Simulation summary

According to r2SCAN+rVV10, 1T-manganese diselenide has a largest atom-resolved magnetic moment of 3.33 Bohr magnetons, a saturation magnetic polarisation Js of 0.57 T, an absolute value of the spin polarization at EF of 82 % and an energy change from FM to the most stable non-FM ordering of 20 meV per magnetic atom. In experiments on MnSe2 (P-3m1), the saturation moment per atom is 1.3 μB (monolayer, film, approximate, MBE-grown on GaSe-seeded GaAs). In experiments on MnSe2 (pyrite, Pa-3), the ordered moment is 5 μB (for Mn).